Simulation summary

DFT-r2SCAN predicts that the (0001) surface of Zr3GaC2Bi (space group P3m1) has a surface energy per unit area of 0.4 J/m2.
DFT-r2SCAN gives the (101̄7) surface of ordered WSe₁.₅S₀.₅ (space group R3m, #160) (remark: may be polar) a surface energy per unit area of 0.6 J/m2.
r2SCAN+rVV10 predicts that the (121̄) surface of Pt₂BP₇F₂₄ (space group Pm, #6) has a surface energy per unit area of 0.1 J/m2.
DFT-r2SCAN gives the (321) surface of Ni₅Zn₈ (space group I4̄3m, #217) (spin-restricted) a surface energy per unit area of 1.6 J/m2.
DFT-r2SCAN gives the (111) surface of YCu3V4O12 (space group Im-3) a surface energy per unit area of 1.1 J/m2.
r2SCAN+rVV10 predicts that the (101) surface of Cu2SiTe3 (space group Cc) (remark: may be polar) has a surface energy per unit area of 0.5 J/m2.
r2SCAN+rVV10 gives the (101) surface of Zn2SbI (space group I-42d) a surface energy per unit area of 0.4 J/m2.
r2SCAN+rVV10 predicts that the (21̄1̄3) surface of ordered W₁.₅Mo₁.₅Te₄ (space group R3, #146) has a surface energy per unit area of 0.6 J/m2.